DFT results

Compound; System; Theory; Density [g/cm³]; Effective polar phonon frequency [cm-1]
polar orthorhombic (Pca21) HfO2 with Gd on 6.25% of the cation sites and compensating vacancies on 1.56% of the O sites; (111) film at -1% biaxial strain, one quasi-random Hf30Gd2O63 cell; r²SCAN+rVV10; 10.434; 311